DFT results

Task: estimate the PBE+D3(BJ) result for a sheet of BiSbGa2Te6 (space group Pm) (1 layer) (remark: doubtful).
Answer: electron affinity 4.51 eV